| compound | symmetry | system | functional | total magnetic moment per atom [Bohr magnetons per atom] |
|---|---|---|---|---|
| CsCl-type CoSi | - | +1.6% uniaxial strain along [001] | r2SCAN+SOC | 0.45 |
| CrRb3H6 | Fm-3m, #225 | - | B1WC | 0.30 |